Computed values

| compound | symmetry | system | functional | remark | result |
|---|---|---|---|---|---|
| YCa8 | I4/mmm | (001) surface plane, thickness t = 10.9 Å | DFT (r2SCAN) | doubtful | average DOS within approximately ±0.2 eV of the Fermi level 1.171 states/eV per atom |
| Rh2Ge | Pnma | (100) surface plane, thickness t = 5.4 Å | r2SCAN+SOC | - | average DOS within approximately ±0.2 eV of the Fermi level 0.792 states/eV per atom |
| Mg2In7 | P-31m | - | DFT-PBEsol | doubtful | average DOS within approximately ±0.2 eV of the Fermi level 0.339 states/eV per atom |
| CoNi2 | C2/c | - | r2SCAN+rVV10 | - | average DOS within approximately ±0.2 eV of the Fermi level 0.888 states/eV per atom; near-E_F spin polarization -68.93 %; highest spin magnetic moment among all atomic sites 2.012 μ_B |
| TaTiGe | I4/mmm | (001) surface plane, thickness t = 7.1 Å | hybrid DFT (HSE06) | - | average DOS within approximately ±0.2 eV of the Fermi level 0.529 states/eV per atom |
| In4AgLa5 | P4/mmm | (110) surface plane, thickness t = 5.2 Å | r2SCAN+SOC | - | average DOS within approximately ±0.2 eV of the Fermi level 1.009 states/eV per atom |
| Ni2CoWSi5 | P3m1 | - | DFT (r2SCAN) | - | average DOS within approximately ±0.2 eV of the Fermi level 0.265 states/eV per atom |
| GaCoGe | P4/nmm | (100) surface plane, thickness t = 5.9 Å | DFT (LDA) | - | average DOS within approximately ±0.2 eV of the Fermi level 0.882 states/eV per atom; highest spin magnetic moment among all atomic sites 0.004 μ_B |
| RhIr | Pmmn | - | LDA (VWN) | - | average DOS within approximately ±0.2 eV of the Fermi level 1.097 states/eV per atom |
| Nb2CN | Cmc21 | (110) surface plane, thickness t = 12.4 Å | hybrid DFT (HSE06) | - | average DOS within approximately ±0.2 eV of the Fermi level 0.305 states/eV per atom |
| GaNiFe2 | I4/mmm | (100) surface plane, thickness t = 5.2 Å | BEEF-vdW | - | average DOS within approximately ±0.2 eV of the Fermi level 0.976 states/eV per atom; near-E_F spin polarization -66.52 %; highest spin magnetic moment among all atomic sites 2.639 μ_B |
| Nb5Ta6 | C2/m | (100) surface plane, thickness t = 17.6 Å | vdW-DF2 | - | average DOS within approximately ±0.2 eV of the Fermi level 1.329 states/eV per atom |